First-principles data

Calculations on CH3OH on Rh(111) with 7.0 preadsorbed Cl atoms per nm² (A = 1.01 nm²) with optB88-vdW//rev-vdW-DF2 (remark: the same calculation in rev-vdW-DF2 missed its lab check on clean surfaces) yield an E_ads (negative if bound) of -0.55 eV and a change in adsorption energy relative to the clean surface (positive = weaker binding) of 0.14 eV.